Simulation summary

In the lab, CaF2 (phase not stated) shows a surface energy of 0.45 J/m² (78 K). The (010) surface of CaF2 [Pmc21] (8.3 Å film) was studied in DFT-r2SCAN, where its surface formation energy equals 0.79 J/m^2.
a trigonal ZnMgO₂(11-20) slab [P3m1, trigonal] (4.9 Å thick) was studied in DFT-PBEsol, where its surface formation energy equals 1.26 J/m^2.